* InTe (R3m), $\mathrm{V_{Te}}^{0}$ (site 2 of 2), 28-atom supercell at +1.2% (0001) epitaxial strain: PBE+D3(BJ) mean outward shift of the defect site's first shell of neighbours -0.442 Å, largest shift of a host atom 0.506 Å
* LiRh$_2$Si$_2$ (P4/mbm), $\mathrm{Li_{Si}}^{0}$, 30-atom supercell: r2SCAN meta-GGA mean outward shift of the defect site's first shell of neighbours 0.008 Å, largest shift of a host atom 0.202 Å
* C$_2$SiZr (R3m), $\mathrm{V_{Si}}^{0}$, 28-atom supercell: GGA-PBE mean outward shift of the defect site's first shell of neighbours 0.468 Å, largest shift of a host atom 0.558 Å
* cubic O$_3$SrTi, $\mathrm{V_{Ti}}^{0}$, 40-atom supercell: DFT-LDA mean outward shift of the defect site's first shell of neighbours 0.069 Å, largest shift of a host atom 0.127 Å
* Al$_2$CoCu (P4/mmm), $\mathrm{V_{Al}}^{0}$, 32-atom supercell: GGA-PBEsol mean outward shift of the defect site's first shell of neighbours -0.040 Å, largest shift of a host atom 0.135 Å
* S$_3$Se$_2$Zn$_5$ (Cm), $\mathrm{V_{S}}^{0}$ (site 3 of 3), 30-atom supercell: GGA-PBEsol mean outward shift of the defect site's first shell of neighbours -0.223 Å, largest shift of a host atom 0.537 Å
* BaO$_6$SrTi$_2$ (Imm2), $\mathrm{V_{Ti}}^{0}$, 30-atom supercell: GGA-PBE mean outward shift of the defect site's first shell of neighbours 0.168 Å, largest shift of a host atom 0.259 Å
* WReO6 (Cmmm), neutral O vacancy (site 6 of 6), 24-atom cell: r2SCAN meta-GGA mean outward shift of the defect site's first shell of neighbours 0.151 Å, largest shift of a host atom 0.336 Å
* GePd$_6$Si$_2$ (P31m), $\mathrm{V_{Pd}}^{0}$ (11-fold site), 27-atom supercell: r2SCAN meta-GGA mean outward shift of the defect site's first shell of neighbours 0.006 Å, largest shift of a host atom 0.164 Å
* Hf4ZrTi3S16 (P-3m1), neutral Hf vacancy (site 2 of 2), 24-atom cell: PBE+D3(BJ) mean outward shift of the defect site's first shell of neighbours -0.015 Å, largest shift of a host atom 0.035 Å
* TaMoN2 (P3), neutral Mo vacancy (site 2 of 3), 36-atom cell: r2SCAN meta-GGA mean outward shift of the defect site's first shell of neighbours 0.070 Å, largest shift of a host atom 0.116 Å
* Al$_5$BN$_6$ (R3), $\mathrm{V_{B}}^{0}$, 48-atom supercell: GGA-PBE mean outward shift of the defect site's first shell of neighbours 0.372 Å, largest shift of a host atom 0.443 Å
* FeNi$_2$Pt (Cmmm), $\mathrm{V_{Fe}}^{0}$, 32-atom supercell: GGA-PBEsol mean outward shift of the defect site's first shell of neighbours -0.007 Å, largest shift of a host atom 0.049 Å
* In5AlP6 (P-4m2), neutral In-on-P antisite (site 3 of 3), 24-atom cell: GGA-PBEsol mean outward shift of the defect site's first shell of neighbours 0.194 Å, largest shift of a host atom 0.249 Å
* Ge7SeTe6 (R3), neutral Ge-on-Te antisite (site 2 of 2), 28-atom cell: r2SCAN meta-GGA mean outward shift of the defect site's first shell of neighbours -0.215 Å, largest shift of a host atom 0.315 Å
* luzonite-type As$_4$Ga$_3$In, $\mathrm{V_{Ga}}^{0}$, 32-atom supercell: GGA-PBE mean outward shift of the defect site's first shell of neighbours -0.212 Å, largest shift of a host atom 0.254 Å
* C15 Al$_2$Ca (Fd-3m), $\mathrm{V_{Al}}^{0}$, 24-atom supercell: r2SCAN meta-GGA mean outward shift of the defect site's first shell of neighbours 0.042 Å, largest shift of a host atom 0.068 Å
* Al$_2$IrLi (Fm-3m), $\mathrm{V_{Li}}^{0}$, 32-atom supercell: GGA-PBE mean outward shift of the defect site's first shell of neighbours -0.099 Å, largest shift of a host atom 0.099 Å
* AsGaInN (P3m1), $\mathrm{V_{As}}^{0}$, 36-atom supercell: GGA-PBEsol mean outward shift of the defect site's first shell of neighbours -0.176 Å, largest shift of a host atom 0.368 Å
* RhSi$_3$Th (I4mm), $\mathrm{Si_{Rh}}^{0}$, 25-atom supercell: r2SCAN meta-GGA mean outward shift of the defect site's first shell of neighbours 0.110 Å, largest shift of a host atom 0.121 Å
* Li4Cd2SiGeO8 (Pm), neutral Cd vacancy (site 1 of 2), 32-atom cell: GGA-PBEsol mean outward shift of the defect site's first shell of neighbours 0.193 Å, largest shift of a host atom 0.435 Å
* Pb$_3$Se$_4$Sn$_2$Te (I4mm), $\mathrm{V_{Pb}}^{0}$ (next to 5 Se and 1 Te), 30-atom supercell: DFT-LDA mean outward shift of the defect site's first shell of neighbours 0.022 Å, largest shift of a host atom 0.259 Å
* Cu2Sb-type AsFe$_2$, $\mathrm{V_{Fe}}^{0}$ (9-fold site), 24-atom supercell: GGA-PBE mean outward shift of the defect site's first shell of neighbours -0.028 Å, largest shift of a host atom 0.096 Å
* Ge$_3$Si$_5$ (Cm), $\mathrm{V_{Si}}^{0}$ (site 4 of 5), 32-atom supercell: GGA-PBE mean outward shift of the defect site's first shell of neighbours -0.262 Å, largest shift of a host atom 0.349 Å